Q: What does r2SCAN+rVV10 give for orthorhombic Pb$_{2}$SnF$_{6}$ in #63 (remark: without LO-TO splitting)?
A: The highest optical phonon frequency at Γ is 401 cm^-1.

Q: What does r2SCAN+rVV10 give for orthorhombic CsAgCdSe$_{2}$ in #67?
A: The magnetic moment per atom is 0.00 μB/atom.

Q: What does r2SCAN+U give for monoclinic LiCoAl$_{2}$O$_{5}$ in #10?
A: The density ρ is 3.81 g/cm3 and the formation energy with respect to competing phases is 189 meV/atom.

Task: estimate the r2SCAN meta-GGA result for hexagonal Ba$_{5}$In$_{2}$Ga$_{3}$Bi in #187.
Answer: magnetic moment per atom 0.00 μB/atom